{"compound": "PH adsorbate on Rh(111)", "method": "rev-vdW-DF2", "d_min(P–Rh), adsorbate P to surface Rh [Å]": 2.23, "internal P-H bond length of the adsorbate [Å]": 1.43}